MoW4Ta (010) [P21/m, #11], 8.9 Å film by PBEsol -> work function 4.79 eV
Ni5Pt4 (100) [I4/mmm, #139], 7.8 Å film by PBEsol -> work function 4.95 eV
Ca4RhAg3 [R-3m], (10-10) surface, 5.8 Å film by r2SCAN -> work function 2.92 eV
AuPtRh2Mg4 (10-10) [R-3m, #166], 5.1 Å film by PBEsol -> work function 4.00 eV
TiSe2 [R-3m], sheet, 2 layers by r2SCAN+D3(BJ) (remark: doubtful) -> work function 5.45 eV
ZrHf2Mg (110) [P4mm, #99], 4.4 Å film by r2SCAN+SOC -> work function 3.69 eV
WTi2Si2, (101)-oriented film, about 11 Å thick (on the ordered crystal's own axes), with Zr for the outermost Ti by LDA -> work function 3.86 eV
Au4RhY5 (110) [P4/mmm, #123], 9.9 Å film by LDA -> work function 2.99 eV
TiSe, (11-20)-oriented film, about 8 Å thick by PBEsol -> work function 3.81 eV
In3Ag8 (110) [C2/m, #12], 7.4 Å film by r2SCAN -> work function 4.30 eV
Cr3W2V (110) [P4/mmm, #123], 4.2 Å film by HSE06 -> work function 4.73 eV
Pd8Rh (110) [I4/mmm, #139], 17.4 Å film by vdW-DF2 -> work function 5.50 eV
GaZr2C (11-20) [R3m, #160], 6.6 Å film by HSE06 -> work function 2.61 eV
Ag8LaTe6 (10-11) [R-3, #148], 12.6 Å film by HSE06 -> work function 5.51 eV
AlNb4B (101) [P4/mcc, #124], 3.9 Å film by r2SCAN -> work function 3.87 eV
MoW2Ta (010) [Imm2, #44], 11.2 Å film by optB86b-vdW -> work function 4.89 eV
Zr4Mg3 (101) [I4/mmm, #139], 9.1 Å film by HSE06 -> work function 3.31 eV
Pd5V4, (001)-oriented film, about 7 Å thick, with Ag for the outermost Pd by HSE06 -> work function 4.18 eV
Ga2La5 (001) [C2/c, #15], 8.7 Å film by r2SCAN -> work function 2.70 eV
Al2RhIr (110) [Fm-3m, #225], 10.5 Å film by HSE06 -> work function 5.03 eV
Co5Ta4, (100)-oriented film, about 12 Å thick ({110} on the underlying cubic axes), with Ru for the outermost Co by PBEsol -> work function 4.15 eV
Ag7Pt3, (110)-oriented film, about 9 Å thick ({111} on the underlying cubic axes), with Hg for the outermost Ag by PBEsol -> work function 4.72 eV
Ir2TaZr (110) [P4/mmm, #123], 8.4 Å film by PBEsol -> work function 4.25 eV
Ca2Pd2Bi [C2/c], (100) surface, 19.4 Å film by r2SCAN+SOC -> work function 2.85 eV